compound	space group	functional	remark	formation energy [eV/atom]
HgCd3Se2Te2	P3m1	r2SCAN+D3(BJ)	doubtful: it includes the strain energy of another functional's geometry	-0.52
NiCoTa2Si4	Pm	optPBE-vdW	doubtful: it includes the strain energy of another functional's geometry	-0.27
Al2NiCuCo4	Cmmm	MACE-MPA-0 (machine-learned potential)	-	-0.20
Mn2ScB6	Immm	DFT-PBEsol	-	-0.59
RbGeBi	P6_3mc	DFT-PBEsol	-	-0.16
BaS6	C2/c	DFT-PBEsol	-	-0.58
ZnHgSn2S4	Cm	DFT (r2SCAN)	-	-0.45
ordered W3Se0.5S1.5	Amm2	hybrid DFT (HSE06)	doubtful: it includes the strain energy of another functional's geometry	0.08
CoGaF6	R-3	BEEF-vdW	doubtful: it includes the strain energy of another functional's geometry	-2.20
ZnAg2SiS2Se2	C2	hybrid DFT (HSE06)	doubtful: it includes the strain energy of another functional's geometry	-0.52
Bi7O5F11	C2	SevenNet-l3i5 (machine-learned potential)	-	-2.10
NbInF5	Imma	DFT-PBEsol	-	-2.58